Calculated properties

gallium monoxide (GaO) in #92, valence-band holes
functional: r2SCAN + spin-orbit coupling
remark: The holes are so heavy that they may hop rather than move in bands, which the calculation assumes
maximum S²σ/τ at 300 K: 18 ×10¹⁰ W/(m K² s)
maximum S²σ/τ at 600 K: 25 ×10¹⁰ W/(m K² s)
maximum S²σ/τ at 900 K: 25 ×10¹⁰ W/(m K² s)